{"compound": "cubic W", "space_group": "Im-3m", "system": "isolated [111] wire in vacuum, 0.94 nm in diameter,, 12 atoms/cell", "method": "RPBE on rescaled r²SCAN geometries", "remark": "this method missed its lab check on elements' work functions", "work function Φ [eV]": 4.30}
{"compound": "adlayer of Me-amd on Al/Sc-terminated Al3Sc(111)", "system": "1.16 nm² cell, Me-amd: N,N'-dimethylacetamidinate", "method": "rev-vdW-DF2", "remark": "the surface itself rearranges; a forced packing, past saturation", "work function Φ at 4.3 nm⁻² [eV]": 2.32, "average net Bader charge on each adsorbate at 4.3 nm^-2 [e]": -0.95}
{"compound": "cubic Al", "space_group": "Fm-3m", "system": "substrate-free layer, 1.2 nm thick, parallel to the (100) plane, 6-layer slab", "method": "r2SCAN meta-GGA", "remark": "this method missed its lab check on elements' work functions", "work function Φ [eV]": 4.32}
{"compound": "C6H6 adsorbate layer on the Si termination of C49-TiSi2(021) (axis convention a < c < b)", "system": "1.9 nm² of surface per periodic cell", "method": "rev-vdW-DF2", "work function Φ at 0.5 nm⁻² [eV]": 4.73, "average net Bader charge on each adsorbate at 0.5 nm^-2 [e]": 0.03, "work function Φ at 1.1 nm⁻² [eV]": 4.59, "average net Bader charge on each adsorbate at 1.1 nm^-2 [e]": 0.02, "work function Φ at 1.6 nm⁻² [eV]": 4.54, "average net Bader charge on each adsorbate at 1.6 nm^-2 [e]": 0.00}
{"compound": "an adlayer of atomic P on Si-terminated hexagonal MoSi2(10-11)", "system": "1.07 nm² cell", "method": "rev-vdW-DF2", "work function Φ at 0.9 nm⁻² [eV]": 5.06, "average net Bader charge on each adsorbate at 0.9 nm^-2 [e]": -0.86, "work function Φ at 3.7 nm⁻² [eV]": 5.01, "average net Bader charge on each adsorbate at 3.7 nm^-2 [e]": -0.83, "work function Φ at 5.6 nm⁻² [eV]": 5.12, "average net Bader charge on each adsorbate at 5.6 nm^-2 [e]": -0.86}
{"compound": "pseudomorphic Mo on Ta(100)", "system": "1 monolayer", "method": "r²SCAN+rVV10", "WF [eV]": 3.72, "minimum interatomic distance between the first monolayer and substrate Ta [angstrom]": 2.67, "net atomic charge from Bader analysis, per first-layer atom [e]": -0.50, "top-layer spin magnetic moment per atom (Hirshfeld, absolute value) [Bohr magnetons]": 0.86, "d-band centre of the outermost atomic layer, referenced to the Fermi energy [eV]": 0.24}
{"compound": "adlayer of MoCp on Mo(111)", "system": "1.2 nm² of surface per periodic cell", "method": "rev-vdW-DF2", "work function Φ at 3.3 nm⁻² [eV]": 3.61, "average net Bader charge on each adsorbate at 3.3 nm^-2 [e]": -0.36}
{"compound": "an adlayer of CO on Si-terminated CoSi2(111)", "system": "1.12 nm² cell", "method": "rev-vdW-DF2", "work function Φ at 0.9 nm⁻² [eV]": 5.25, "average net Bader charge on each adsorbate at 0.9 nm^-2 [e]": -0.30, "work function Φ at 3.6 nm⁻² [eV]": 5.38, "average net Bader charge on each adsorbate at 3.6 nm^-2 [e]": -0.29, "work function Φ at 5.4 nm⁻² [eV]": 5.45, "average net Bader charge on each adsorbate at 5.4 nm^-2 [e]": -0.28}
{"compound": "an adlayer of atomic N on Ni/Si-terminated NiSi(010) (axes b < a < c)", "system": "1.16 nm² cell", "method": "rev-vdW-DF2", "remark": "the surface itself rearranges", "work function Φ at 13.9 nm⁻² [eV]": 5.51, "average net Bader charge on each adsorbate at 13.9 nm^-2 [e]": -1.88}
{"compound": "CH3O on Ru(10-15)", "system": "1.35 nm² of surface per periodic cell", "method": "rev-vdW-DF2", "remark": "a forced packing, past saturation", "work function Φ at 11.8 nm⁻² [eV]": 3.27, "average net Bader charge on each adsorbate at 11.8 nm^-2 [e]": -0.50}
{"compound": "coherent epitaxial V film on Ti(0001)", "system": "2-layer film", "method": "r²SCAN+rVV10", "remark": "the slab's magnetism may be an artefact", "WF [eV]": 3.73, "minimum interatomic distance between the first monolayer and substrate Ti [angstrom]": 2.63, "top-layer spin magnetic moment per atom (Hirshfeld, absolute value) [Bohr magnetons]": 2.20, "d-band centre of the outermost atomic layer, referenced to the Fermi energy [eV]": 0.77}
{"compound": "cubic AlCo", "space_group": "Pm-3m", "system": "substrate-free layer, 1.8 nm thick, parallel to the (110) plane, 9-layer slab", "method": "DFT (PBEsol)", "remark": "this method missed its lab check on elements' work functions", "work function Φ [eV]": 4.95}
{"compound": "adlayer of Cp on Si-terminated MnP-type RhSi(011) (axes b < a < c)", "system": "1.58 nm² of surface per periodic cell", "method": "rev-vdW-DF2", "remark": "a forced packing, past saturation", "work function Φ at 5.7 nm⁻² [eV]": 4.25, "average net Bader charge on each adsorbate at 5.7 nm^-2 [e]": -0.56}
{"compound": "tetragonal NbP", "space_group": "I41md", "system": "substrate-free layer, 1.09 nm thick, parallel to the (112) plane, 10 atomic planes, top and bottom surfaces differ, upper one terminated by Nb", "method": "PBEsol on rescaled r²SCAN geometries", "remark": "this method missed its lab check on elements' work functions", "WF (avg. of top and bottom faces) [eV]": 4.14}
{"compound": "S-covered Cu(110) at a coverage of 1.4 S atoms/nm², starting from the clean surface", "system": "simulation cell with a 0.72 nm² cross-section parallel to the surface", "method": "r²SCAN+rVV10", "remark": "this method missed its lab check on level shifts", "Φ [eV]": 4.75, "work-function difference, modified minus unmodified surface [eV]": 0.20}
{"compound": "an adlayer of CN on Ir(211)", "system": "1.09 nm² cell", "method": "rev-vdW-DF2", "remark": "the surface itself rearranges", "work function Φ at 14.6 nm⁻² [eV]": 8.62, "average net Bader charge on each adsorbate at 14.6 nm^-2 [e]": -0.38}
{"compound": "an adlayer of RhCp on Rh(211)", "system": "1.07 nm² cell", "method": "rev-vdW-DF2", "work function Φ at 0.9 nm⁻² [eV]": 4.34, "average net Bader charge on each adsorbate at 0.9 nm^-2 [e]": 0.22, "work function Φ at 1.9 nm⁻² [eV]": 3.95, "average net Bader charge on each adsorbate at 1.9 nm^-2 [e]": 0.15, "work function Φ at 2.8 nm⁻² [eV]": 3.73, "average net Bader charge on each adsorbate at 2.8 nm^-2 [e]": 0.00}
{"compound": "lone V atom on free-standing graphene with a N–O alternately co-doped double vacancy (4 rim atoms substituted)", "system": "as adsorbed, periodic sheet model with 70 atoms", "method": "r²SCAN+rVV10", "φ on the metal-atom side [eV]": 3.76}
{"compound": "hexagonal TaN", "space_group": "P-6m2", "system": "isolated [0001] wire in vacuum, 1.07 nm in diameter,, wire stoichiometry Ta12N12, 24 atoms in the 1D unit cell", "method": "PBEsol on rescaled r²SCAN geometries", "remark": "this method missed its lab check on elements' work functions", "work function Φ [eV]": 4.71}
{"compound": "coherent epitaxial Pd film on Ti(0001)", "system": "2-layer film", "method": "r²SCAN+rVV10", "remark": "the slab's magnetism may be an artefact", "WF [eV]": 5.44, "minimum interatomic distance between the first monolayer and substrate Ti [angstrom]": 2.61, "top-layer spin magnetic moment per atom (Hirshfeld, absolute value) [Bohr magnetons]": 0.00, "d-band centre of the outermost atomic layer, referenced to the Fermi energy [eV]": -1.43}
{"compound": "Ag", "space_group": "Fm-3m", "system": "free-standing 1.31 nm diameter [100] nanowire, 32 atoms per repeat", "method": "PBEsol on rescaled r²SCAN geometries", "remark": "this method missed its lab check on elements' work functions", "work function Φ [eV]": 4.29}
{"compound": "an adlayer of NH on Al/Ni-terminated NiAl(110)", "system": "0.94 nm² cell", "method": "rev-vdW-DF2", "remark": "the surface itself rearranges", "work function Φ at 10.7 nm⁻² [eV]": 3.19, "average net Bader charge on each adsorbate at 10.7 nm^-2 [e]": -1.42, "work function Φ at 12.8 nm⁻² [eV]": 3.09, "average net Bader charge on each adsorbate at 12.8 nm^-2 [e]": -1.35}
{"compound": "coherent epitaxial Ru film on Ta(100)", "system": "3-layer film", "method": "r²SCAN+rVV10", "WF [eV]": 4.19, "minimum interatomic distance between the first monolayer and substrate Ta [angstrom]": 2.71, "net atomic charge from Bader analysis, per first-layer atom [e]": -0.66, "top-layer spin magnetic moment per atom (Hirshfeld, absolute value) [Bohr magnetons]": 1.02, "d-band centre of the outermost atomic layer, referenced to the Fermi energy [eV]": -1.36}
{"compound": "pristine Pd(110) surface", "system": "simulation cell with a 0.86 nm² cross-section parallel to the surface", "method": "rev-vdW-DF2//r²SCAN+rVV10", "remark": "its electronic state is in doubt; r2SCAN+rVV10's magnetism here may be an artefact", "Φ [eV]": 5.04}
{"compound": "tetragonal Al2Cu", "space_group": "I4/mcm", "system": "isolated [100] wire in vacuum, 1.35 nm in diameter,, wire stoichiometry Al40Cu20, 60 atoms in the 1D unit cell", "method": "r2SCAN meta-GGA", "remark": "this method missed its lab check on elements' work functions; partly reconstructed from the ideal cut", "work function Φ [eV]": 4.41}
{"compound": "coherent epitaxial Fe film on Rh(100)", "system": "overlayer coverage Θ = 1 monolayer", "method": "r²SCAN+rVV10", "WF [eV]": 4.50, "minimum interatomic distance between the first monolayer and substrate Rh [angstrom]": 2.60, "net atomic charge from Bader analysis, per first-layer atom [e]": 0.32, "top-layer spin magnetic moment per atom (Hirshfeld, absolute value) [Bohr magnetons]": 3.22, "d-band centre of the outermost atomic layer, referenced to the Fermi energy [eV]": -1.39}
{"compound": "cubic AlRu", "space_group": "Pm-3m", "system": "isolated [111] wire in vacuum, 0.57 nm in diameter,, wire stoichiometry Al5Ru5, 10 atoms in the 1D unit cell", "method": "PBEsol on rescaled r²SCAN geometries", "remark": "this method missed its lab check on elements' work functions", "work function Φ [eV]": 4.47}
{"compound": "SiH overlayer on the Si-terminated (011) face of IrSi (b < a < c axis setting)", "system": "1.57 nm² of surface per periodic cell", "method": "rev-vdW-DF2", "work function Φ at 0.6 nm⁻² [eV]": 4.84, "average net Bader charge on each adsorbate at 0.6 nm^-2 [e]": 0.69, "work function Φ at 2.5 nm⁻² [eV]": 4.59, "average net Bader charge on each adsorbate at 2.5 nm^-2 [e]": 0.59, "work function Φ at 5.7 nm⁻² [eV]": 4.35, "average net Bader charge on each adsorbate at 5.7 nm^-2 [e]": 0.47}
{"compound": "coherent epitaxial Ir film on Co(0001)", "system": "overlayer coverage Θ = 1 monolayer", "method": "r²SCAN+rVV10", "WF [eV]": 5.37, "minimum interatomic distance between the first monolayer and substrate Co [angstrom]": 2.60, "net atomic charge from Bader analysis, per first-layer atom [e]": -0.22, "top-layer spin magnetic moment per atom (Hirshfeld, absolute value) [Bohr magnetons]": 0.23, "d-band centre of the outermost atomic layer, referenced to the Fermi energy [eV]": -2.84}
{"compound": "Si-terminated Mo5Si3(110) with an adlayer of NH", "system": "1.01 nm² of surface per periodic cell", "method": "rev-vdW-DF2", "remark": "the surface itself rearranges; at best metastable in rev-vdW-DF2", "work function Φ at 19.9 nm⁻² [eV]": 3.72, "average net Bader charge on each adsorbate at 19.9 nm^-2 [e]": -1.32}
{"compound": "an adlayer of CoCp on Co/Si-terminated CoSi(100)", "system": "1.56 nm² cell", "method": "rev-vdW-DF2", "remark": "the program warned about an electronic state", "work function Φ at 1.3 nm⁻² [eV]": 4.22, "average net Bader charge on each adsorbate at 1.3 nm^-2 [e]": -0.23, "work function Φ at 4.5 nm⁻² [eV]": 4.32, "average net Bader charge on each adsorbate at 4.5 nm^-2 [e]": -0.27}
{"compound": "Pt(111) surface with a cyclopentadienyl adlayer", "system": "1.69 nm² of surface per periodic cell", "method": "rev-vdW-DF2", "work function Φ at 2.4 nm⁻² [eV]": 3.76, "average net Bader charge on each adsorbate at 2.4 nm^-2 [e]": -0.02, "work function Φ at 3.0 nm⁻² [eV]": 3.68, "average net Bader charge on each adsorbate at 3.0 nm^-2 [e]": -0.05, "work function Φ at 4.1 nm⁻² [eV]": 3.97, "average net Bader charge on each adsorbate at 4.1 nm^-2 [e]": -0.10}